adsorbed ruthenium cluster of 4 atoms on clean monoclinic WO3(001), prior to any reaction with the substrate
functional: r²SCAN+rVV10
remark: this method missed its lab check; the flat form isn't level
flat-lying to heaped or upright conversion energy: 1.03 eV

monoclinic zirconium(IV) oxide (P21/c), complex formed by an aluminum dopant on a zirconium site and an yttrium dopant on a zirconium site, charge -1, spin 1/2, about C1 symmetry, nucleus: Zr with 7 O at 2.03 to 2.33 Å, 3.72 Å from the atom with the most spin
functional: PBEsol on HSE06 geometries
remark: this charge is never the stable one
CQ(⁹¹Zr): -28.2 MHz
spin-up minus spin-down electron count in the atom's Voronoi cell: 0.001 electrons